Calculations on a surface Hf atom (bonded to 4 F and 4 O; 2.2 Å below the adsorbate-free surface's top heavy atom) beside intact adsorbed BuSH on fluorinated monoclinic HfO2(-111) surface (18.3 F/nm²) (coverage 0.76 per nm²) with HSE06 ΔSCF on r2SCAN+rVV10 geometries (remark: its lab check passed, but had no case like this; the surface is metastable, as it has a lower form; a bond of the surface opens; less sure for a transition metal in a compound) yield a core-level Hf 4f7/2 binding-energy shift (relative to the substrate's own line) of 0.99 eV.